Computed values

When the (100) surface plane of Cs2VCl4Br2 (space group I4/mmm) (slab thickness = 11.0 Å) is calculated with PBEsol, the work function is 5.51 eV.

We ran HSE06 on the (110) surface plane of CrMnCoSi (space group F-43m) (slab thickness = 4.0 Å) (remark: doubtful) and found that its work function is 4.31 eV.

When the (10-10) surface plane of Zr6CuTe2 (space group P-62m) (slab thickness = 19.7 Å) is calculated with HSE06, the work function is 3.51 eV.

When the (110) surface of MgLa3Al2 (space group P4/mmm) (5.3 Å film) is calculated with r²SCAN, the work function is 2.56 eV.

We ran HSE03 on the (100) surface of LaHfNbN3 (space group P21/m) (11.1 Å film) and found that its work function is 3.07 eV.

We ran HSE12 on the (11-20) surface plane of Zr2NiAsP (space group P6_3/mmc) (slab thickness = 7.6 Å) and found that its work function is 3.89 eV.

When the (100) surface of MgPdGa (space group Pnma) (5.8 Å film) is calculated with LDA, the work function is 3.59 eV.

When the (110) surface plane of Ti4Ru5Sn (space group P4/mmm) (slab thickness = 8.7 Å) is calculated with PBEsol, the work function is 4.57 eV.

When the (110) surface plane of Cr2Rh3Zn (space group P4/mmm) (slab thickness = 8.5 Å) is calculated with r²SCAN (remark: doubtful), the work function is 4.51 eV.

We ran r²SCAN on neutral antisite tellurium on the bromine sublattice (Te_Br) in a sheet of RhTeBr (36-atom simulation cell) (remark: doubtful) and found that its work function is 5.65 eV.

When the (100) surface plane of BaPt2Ga2 (space group P4/nmm) (slab thickness = 8.9 Å) is calculated with HISS, the work function is 3.37 eV.

When the (110) surface of Ag3Cu7 (space group P4mm) (3.9 Å film) is calculated with PBEsol, the work function is 4.76 eV.

We ran HSE06 on the (100) surface of Hf2TiCrN4 (space group I-4m2) (10.9 Å film) (remark: doubtful: this k-mesh is coarse for a metal) and found that its work function is 2.47 eV.

When the (100) surface plane of Ni3Al2 (space group Fdd2) (slab thickness = 4.2 Å) is calculated with HSE06, the work function is 4.68 eV.

When the (0001) surface plane of MnFe2Ni2 (space group R-3m) (slab thickness = 8.0 Å) is calculated with HISS (remark: doubtful: the cells may be in different spin or electronic states, so their differences needn't come from the stated change), the work function is 4.72 eV.

We ran PBEsol on a neutral phosphorus vacancy defect (v_P) in a sheet of SiP (64-atom simulation cell) and found that its work function is 5.37 eV.

We ran HSE06 on the (110) surface plane of La2NiSn4 (space group Amm2) (slab thickness = 6.4 Å) and found that its work function is 3.76 eV.

When the (100) surface plane of GdPd2Si (space group Pnma) (slab thickness = 11.0 Å) is calculated with HSE06, the work function is 4.41 eV.

We ran PBEsol on the (100) surface plane of BaPdP (space group I4_1md) (slab thickness = 6.6 Å) and found that its work function is 3.19 eV.

When the (010) surface of PtAg (space group Pmmn) (9.4 Å film) is calculated with PBEsol (remark: doubtful: the cells may differ in a second way, such as a distortion that only some of them made, so their differences needn't come from the stated change), the work function is 5.16 eV.

When a (100) film of TaIr2Ga (approximately 8 Å in thickness, {110}-oriented in the parent tetragonal frame, indium in place of the outermost gallium) is calculated with PBEsol, the work function is 4.73 eV.

When the (110) surface plane of Sc2IrCo (space group Fm-3m) (slab thickness = 11.1 Å) is calculated with LDA, the work function is 4.29 eV.

When the (001) surface plane of AgAl (space group Fd-3m) (slab thickness = 4.0 Å) is calculated with MS-PBEl (remark: doubtful: the k-mesh, or the interpolation on it, may be too coarse), the work function is 4.06 eV.

When the (10-10) surface plane of Ag3CuIn3 (space group P6_3/mmc) (slab thickness = 14.4 Å) is calculated with PBEsol, the work function is 4.16 eV.

We ran r²SCAN on the (110) surface plane of V3GaC (space group Cmcm) (slab thickness = 8.5 Å) and found that its work function is 3.64 eV.

We ran PBEsol on the (0001) surface plane of YPt2Pd3 (space group R-3m) (slab thickness = 14.0 Å) and found that its work function is 4.27 eV.

When the (001) surface of YbNi4P2 (space group P42/mnm) (3.5 Å film) is calculated with r²SCAN, the work function is 3.95 eV.

We ran r²SCAN on the (110) surface of NbAlC (space group P4/nmm) (8.9 Å film) and found that its work function is 3.74 eV.

When the (101) surface plane of Y3Ru2Zn (space group P4/mmm) (slab thickness = 12.9 Å) is calculated with PBEsol, the work function is 3.46 eV.

When the (001) surface plane of B19 WIr (slab thickness = 19.2 Å) is calculated with LDA, the work function is 5.39 eV.

We ran HSE06 on the (100) surface plane of Au6In2Sn (space group C2/m) (slab thickness = 8.7 Å) and found that its work function is 4.41 eV.

We ran PBEsol on the (100) surface plane of ScRuPtSn (space group I-4m2) (slab thickness = 6.4 Å) and found that its work function is 4.12 eV.